Within ωB97X-D3(BJ), gaseous SiCl4(NHMe2)⁻ (doublet, anion of: tetrachloro(dimethylamine)silicon) is found to have a largest Cl-Si-N angle of 175 degrees.
The etch step (*GeH)(*Si)2SiH + HCl(g) → (*GeH)(*Si)SiHCl + *SiH (HCl breaking the Si-Si back bond) on (100)-oriented Si$_{0.5}$Ge$_{0.5}$ with a 2×1 surface whose dimer atoms each carry one H (initial d(Si–H) = 1.49 Å, d(Si–Si) = 2.35 and 2.36 Å, d(Si–Ge) = 2.46 Å at the reacting Si, 2.36 Å bond cleaved, 1.22 nm² supercell) was studied in r2SCAN+rVV10 (remark: this method missed its lab check on barriers; a lower path may exist; one random arrangement of the alloy), where its activation barrier (from the adsorbed state) equals 1.36 eV, its transition-state energy (relative to the separated reactants) equals 1.18 eV, its reverse barrier equals 1.51 eV and its overall barrier (largest rise from any state to a later one) equals 1.36 eV.
SiCl$_4$ adsorbed on AlN(0001) with NH$_2$ on 3/4 of the top Al atoms and NH$_3$ on the remaining 1/4 (coverage 1.00 per nm², reacted: split into SiNH2Cl3 (with NH2 from the surface, unbound) and Cl (on Al), 1 Si-Cl bond opened) was studied in HSE06-D3//r2SCAN+rVV10 (remark: not checked against measurements; the slab has an unscreened polarization field; other products may be lower), where its reactive adsorption energy from the gas (negative if exothermic) equals -1.50 eV.
Within r2SCAN, an In atom (bonded to 5 O and 1 H; to 6 O without the defect; 2.13 Å from the defect) at an O vacancy holding two H (charge 0; as two H on metals; the missing O was bonded to 4 In; nearest metals In at 2.1 Å, In at 2.2 Å, In at 2.3 Å, In at 2.3 Å and In at 3.4 Å) in amorphous oxide with a metal composition of In:Ga:Zn = 10:1:1 (remark: not checked against measurements; a learned potential made the glass; with the core hole its sign may differ) is found to have an initial-state In 1s binding-energy shift (relative to its element's mean in the defect-free film) of 0.27 eV and an initial-state In 1s binding-energy shift (relative to the same atom without the defect) of 0.33 eV.
the gas-phase ion-pair formation e⁻ + GaH2(OH) → GaH(OH)⁺ + H⁻ + e⁻ was studied in ωB97M-V//ωB97X-D3(BJ) (remark: not checked against measurements), where its thermochemical threshold energy at 0 K equals 9.81 eV.
a freestanding (110)-oriented HfO$_2$ thin film 8 cation layers thick, cut from the ferroelectric orthorhombic Pca2_1 phase (polar axis ∥ c, 1 O removed and 1 NH put in instead at each surface of a 36 Å² cell) was studied in r2SCAN+rVV10 (remark: not checked against measurements), where its surface stress along the cell's 5.04 Å edge (positive if tensile) equals -3.10 N/m, its surface stress perpendicular to the cell's 5.04 Å edge (positive if tensile) equals 0.45 N/m and its magnitude of the shear surface stress along the cell's 5.04 Å edge equals 0.02 N/m.
Within HSE06, O$_{C}$–O$_{i}$ in 4H-SiC (P6$_3$mc) (4H polytype, charge +1, spin 1/2, on the hexagonal site of C, about Cs symmetry, nucleus: Si with 3 C at 1.87 to 1.89 Å, with the most spin) (remark: this charge is never the stable one) is found to have a net spin on the atom (in its Voronoi cell) of 0.470 electrons, a net s spin on the atom (in its PAW sphere) of 0.054 electrons, a net p spin on the atom (in its PAW sphere) of 0.183 electrons and a net d spin on the atom (in its PAW sphere) of 0.004 electrons.
Within PBEsol ΔSCF on r2SCAN+rVV10 geometries, an O atom (in F4HMoO; bonded to H and Mo; accepting 2 H bonds from O) of the adsorbed product of the step O-MoF5* + H2O → O-MoF4(OH)* + HF (earlier: MoF6 binds at O-H and loses F as HF) on surface-hydroxylated (0001) α-Al$_2$O$_3$ (areal density of bridging OH = 15.3 nm⁻²) (adsorbate coverage of 0.73 per nm²) (remark: not checked against measurements; the product may have lower forms; less sure, as electrons probably drifted into a level that the hole pulls down) is found to have a core-level O 1s binding-energy shift (relative to O bonded to 2 H in gaseous H2O) of -3.03 eV.
Within RPBE-D3//r2SCAN+rVV10, RuO$_4$ on bare low-quartz SiO$_2$(0001) with siloxane bridges (molecularly adsorbed at 0.70 per nm²) (remark: not checked against measurements) is found to have an adsorption energy (negative if bound) of -0.36 eV.
Within rev-vdW-DF2, Ta_Al in IrAl(110) (Al/Ir-terminated, site depth 4.4 Å) is found to have a height of Ta above the clean surface's top atoms of -4.32 Å, a displacement of Ta from the lattice site of 0.08 Å, a distance from Ta to the nearest Ir of 2.58 Å, a distance from Ta to the nearest Al of 3.00 Å, a Bader charge of Ta of 1.54 e and a largest displacement of a host atom of 0.16 Å.
Within PBE0-D3(BJ)/SMD//B3LYP-D4 with no outer waters and a literature proton hydration energy, the aqueous half-reaction [RuO4]⁻ + H2O + e⁻ ⇌ [RuO3(OH)2]²⁻ (remark: the same calculation in ωB97M-V/SMD missed its lab check; the method's mean absolute error on like measurements is 0.38 V) is found to have a standard reduction potential vs SHE of 0.24 V.
Within PBEsol, Nb$_7$P$_4$ (C2/m) (r2SCAN-relaxed structure, b < c < a) is found to have a mean Fermi velocity of 2.83 ×10⁵ m/s.
The reaction Cl* + Si2H6 → SiH3* + SiH3Cl on Si(100)-(2×1), with one Cl on each dimer atom (1.18 nm² cell, gas at 10 Pa) was studied in transition-state theory on r2SCAN+rVV10 (remark: this method missed its lab check on sticking probabilities; a higher saddle may lie on the way; a lower, reacted state exists; the saddle covers only part of the step; with estimated vibrations), where its log10 of the prefactor of the reaction from the adsorbed state in s⁻¹ (250 °C) equals 11.1 and its log10 of the rate constant of the reaction from the adsorbed state in s⁻¹ (250 °C) equals -11.6.
Within PBEsol, wurtzite AlN with Sb on 4.17% of the cation sites (stress-free, one quasi-random Al46Sb2N48 cell, single domain) (remark: not checked against measurements) is found to have a piezoelectric constant e33 of 1.13 C/m², a piezoelectric constant e31 of -0.50 C/m², a piezoelectric constant e15 of -0.21 C/m² and a piezoelectric constant e31,f of a clamped film of -0.84 C/m².
Within CCSD(T)//PBE0-D3(BJ), the gas-phase reaction CuCp(SMe2) → CuCp + Me2S is found to have a bond dissociation enthalpy at 298 K of 173.3 kJ/mol.
an isolated pair of neutral Ne and Rb atoms (lowest electronic state found) was studied in scalar-relativistic r2SCAN, where its highest occupied orbital energy (0.2 Å apart) equals -4.07 eV, its highest occupied orbital energy (0.25 Å apart) equals -4.30 eV, its highest occupied orbital energy (0.3 Å apart) equals -3.42 eV, its highest occupied orbital energy (0.35 Å apart) equals -4.50 eV, its highest occupied orbital energy (0.4 Å apart) equals -4.10 eV and its highest occupied orbital energy (0.45 Å apart) equals -3.78 eV.
TiPt8 (I4/mmm) was studied in r2SCAN (remark: not checked against measurements), where its share of the Fermi surface area (open sheets) equals 52 %, its share of the Fermi surface area (closed electron pockets) equals 31 % and its share of the Fermi surface area (closed hole pockets) equals 17 %.
Mo(CO)₃ adsorbed on the Mo (110) facet was studied in rev-vdW-DF2 (remark: this method missed its lab check), where its formation energy (against Mo(s), CH4(g), H2O(g) and H2(g)) equals 2.40 eV.
Within ωB97M-V/SMD//B3LYP-D4, water attack on the SiN_x model cluster Si(NH$_2$)(OH)$_2$-NHSiH$_3$ in the aqueous phase with rupture of the Si–N bond (extra explicit H2O: 3, medium: pure water, mechanism: associative) (remark: this method missed its lab check) is found to have a Gibbs energy of the reactant complex relative to the separated reactants (25 °C) of 20.7 kJ/mol, a Gibbs energy of the first transition state relative to the separated reactants (Si-O forms and 2 H transfers, 25 °C) of 53.8 kJ/mol, a Gibbs energy of the first intermediate relative to the separated reactants (adduct, 25 °C) of -10.0 kJ/mol, a Gibbs energy of the second transition state relative to the separated reactants (H transfer, 25 °C) of 34.6 kJ/mol, a Gibbs energy of the second intermediate relative to the separated reactants (adduct, 25 °C) of 33.2 kJ/mol and a Gibbs energy of the third intermediate relative to the separated reactants (adduct, 25 °C) of 16.4 kJ/mol.
Within r2SCAN+rVV10, the reaction Cl* + BuSH → SBu* + HCl (BuSH = butanethiol) on Cu(100), with half a layer of Cl in fourfold hollows (c(2×2)) (slab cell with a surface area of 1.01 nm²) is found to have a Bader charge of the reacting Cl atom at the transition state of -0.45 e, a Bader charge of the reacting S atom at the transition state of -0.40 e and a Bader charge of the reacting H atom at the transition state of 0.35 e.
Within RPBE//r2SCAN+rVV10, the reaction 1/2 O2(g) → O(surface) on Pt(111) slab, initially bare, with O surface coverage of 15.0 atoms per square nanometre (A = 0.80 nm² per surface cell) (remark: r2SCAN+rVV10 missed its lab check; a rebuilt layer, which a real surface needn't reach; r2SCAN+rVV10's magnetism here may be an artefact) is found to have a mean reaction energy (from zero up to this coverage) of -0.40 eV and a mean reaction energy (from 11.2 per nm² up to this coverage) of -0.17 eV.
the first transition state in the aqueous cleavage of the Si-H bond of Si(OH)-H on an edge of a ten-atom cage cut from silicon and capped with H, as on a (100) face (a cluster model of silicon) by OH⁻ (3 further explicit waters, etchant at 1 mol/L, associative path; at this point: Si-O forms) was studied in B3LYP-D4/C-PCM, where its Si-H distance (bond to the leaving group) equals 1.517 Å, its magnitude of the imaginary frequency equals 126 cm-1, its Si-O distance (forming bond) equals 2.479 Å and its angle between the forming bond and the bond to the leaving group equals 173 degrees.
Within r2SCAN ΔSCF, a Ga atom (with a share of the trapped electrons; neighbours O at 1.84, 1.97 and 2.02 Å; nearest metal Zn at 2.58 Å; 1.48 Å from the defect) at an O vacancy holding one H (charge -1; as H on metal; the missing O was bonded to 1 In and 2 Ga; nearest metals Ga at 1.5 Å, Zn at 1.6 Å, Zn at 2.3 Å, Ga at 2.5 Å and Ga at 3.0 Å) in amorphous InGaZnO4 (remark: not checked against measurements; a learned potential made the glass; metals trap two of the electrons, and in HSE06 such forms are almost never as stable as charge +1; without the cell's charged background, about 0.2 eV higher per unit of positive charge) is found to have a core-level Ga 2p binding-energy shift (relative to its element's mean in the defect-free film) of -0.51 eV.
the loss of one H atom from adsorbed HCOOH to the Ru(10-11) surface, leaving HCOO* and H* was studied in optB88-vdW//rev-vdW-DF2 (remark: not checked against measurements), where its reaction energy (each species adsorbed separately) equals -1.08 eV.
One NO molecule in non-crystalline SiC hydrogenated to 42 at.% H (cell formula Si$_{40}$C$_{44}$H$_{60}$) (bottleneck of one cell, d(center–nearest atom) = 1.54 Å in the unperturbed host, guest–host d$_{min}$ = 1.98 Å for O···H) was studied in r2SCAN+rVV10 (remark: not checked against measurements; the glass is a bond-switching model; the search can miss sites where the gas takes an electron or reacts; for the intact gas, which may also react with the glass), where its barrier to permeation (highest point of the easiest path through the glass, relative to the free gas) equals 1.55 eV, its barrier to diffusion (highest point of the easiest path through the glass, relative to the lowest site) equals 1.58 eV and its zero-point correction to the barrier to permeation equals 0.05 eV.
The recoil ejection of Al from the surface of bare Al(110) (kick along the outward normal to the Al atom, which has 7 Al-Al bonds to the surface and is outermost, 0.90 nm² cell at 0 K, one trajectory after a recoil of 4.102 eV) was studied in r2SCAN molecular dynamics, where its rise of the Al (at 92.94 fs) equals 3.54 Å and its rise of the Al (at 116.28 fs) equals 4.03 Å.
Within PBEsol + transition-state theory with an assumed prefactor, Re$_2$Al (I4/mmm) (exactly stoichiometric) (remark: the same calculation in r2SCAN missed its lab check on diffusion in compounds; the path's top is no true saddle, so the barrier is a little low; a lower path may exist) is found to have a Arrhenius activation energy at 300 °C of the net-transport (not tracer) diffusivity of Re (in the basal plane) of 4.78 eV, a log10 of the net-transport (not tracer) diffusivity of Re in cm²/s at 100 °C (in the basal plane) of -65.2, a log10 of the net-transport (not tracer) diffusivity of Re in cm²/s at 300 °C (in the basal plane) of -42.6 and a log10 of the net-transport (not tracer) diffusivity of Re in cm²/s at 400 °C (in the basal plane) of -36.4.
The reaction MoF5* + H2 → MoHF4* + HF on amorphous Ta2O5 with 4.7 OH per nm², carrying the product of O-H* + MoF6 → O-MoF5* + HF (1.27 nm² cell) was studied in optB88-vdW//r2SCAN+rVV10 (remark: not checked against measurements; one patch of a glass that a learned potential made; the precursor's own reaction is doubtful; the slab has a lower form), where its reaction energy (from the separated reactants to the separated products) equals 1.20 eV.
Within rev-vdW-DF2//r2SCAN+rVV10, the reaction Zr(Me2amd)2* + H(Me2amd)(g) → Zr(Me2amd)3* + H* (on O) (Me2amd = N,N'-dimethylacetamidinate) at a top Zr atom (originally bonded to 6 O) on ZrO$_2$(-111) (monoclinic phase, bare surface) (A = 1.33 nm² per surface cell) (remark: not checked against measurements; a state may be metastable; crowded by its periodic images; the last uptake includes an O atom's return to its site) is found to have a reaction energy of the ligand's uptake of -0.56 eV.
the reaction Si2H6* → SiH3SiH2* + H* on Si-terminated CoSi2(111) precovered with 3.6 CO per nm² (lateral cell area: 1.12 nm²) was studied in harmonic transition-state theory on r2SCAN+rVV10//rev-vdW-DF2 (remark: the same calculation in rev-vdW-DF2 missed its lab check on clean surfaces' barriers), where its log10 of the forward rate constant in s⁻¹ (200 °C) equals 7.1, its log10 of the forward rate constant in s⁻¹ (300 °C) equals 7.9, its log10 of the forward rate constant in s⁻¹ (400 °C) equals 8.4, its log10 of the backward rate constant in s⁻¹ (300 °C, per site at unit coverages) equals 2.6 and its log10 of the reaction probability per collision from the gas (300 °C, if the layer doesn't block it) equals -4.3.
SiF$_3$I adsorbed on Ru/Si-terminated CsCl-type RuSi(110) was studied in detailed balance with unit sticking on optB88-vdW//rev-vdW-DF2 (remark: the same calculation in rev-vdW-DF2 missed its lab check on binding energies), where its log10 of the desorption rate constant in s⁻¹ (200 °C) equals 10.8, its log10 of the desorption rate constant in s⁻¹ (300 °C) equals 11.7 and its log10 of the desorption rate constant in s⁻¹ (400 °C) equals 12.2.
Within binary-encounter-Bethe (BEB) theory on Hartree-Fock orbitals with an ωB97M-V threshold, gaseous Ti(OiPr)2 (name: diisopropoxotitanium) (remark: not checked against measurements; Hartree-Fock's electronic state may differ from DFT's) is found to have an electron-impact ionization rate coefficient (Maxwellian electrons, kT = 2 eV) of 8.1e-16 m³/s, an electron-impact ionization rate coefficient (Maxwellian electrons, kT = 3 eV) of 4.7e-15 m³/s, an electron-impact ionization rate coefficient (Maxwellian electrons, kT = 5 eV) of 2.8e-14 m³/s and an electron-impact ionization rate coefficient (Maxwellian electrons, kT = 10 eV) of 1.5e-13 m³/s.